{"compound": "CsRbCa2AsSb", "space_group": "P4mm", "method": "r2SCAN+D4", "remark": "without LO-TO splitting", "top optical phonon [cm⁻¹]": 211}
{"compound": "KAgSO4", "space_group": "I-4", "method": "HSE06", "volume [Å³ per atom]": 19.4}